[harmonic transition-state theory on rev-vdW-DF2] ALD surface step NH3* + O* → NH2* + OH* on Rh(111) with 9.9 nm⁻² of preadsorbed O, A = 1.01 nm² (remark: this method missed its lab check on clean surfaces' barriers; the layer rearranges into a higher form than its reference, and a lower one may exist; the search may have missed a lower arrangement of the layer): log10 of the forward rate constant in s⁻¹ (200 °C, per site at unit coverages) = 0.0, log10 of the forward rate constant in s⁻¹ (300 °C, per site at unit coverages) = 2.3, log10 of the forward rate constant in s⁻¹ (400 °C, per site at unit coverages) = 3.9, log10 of the backward rate constant in s⁻¹ (300 °C, per site at unit coverages) = 7.5
[ωB97M-V//ωB97X-D3(BJ)] gas-phase dissociative electron attachment e⁻ + SiMeBr3 → SiBr3 + CH3⁻ (remark: not checked against measurements): thermochemical threshold energy at 0 K = 3.85 eV